Ca1 O8 Sb2 Sn1 (C2/m) / HSEsol / theoretical smallest direct gap 2.372 eV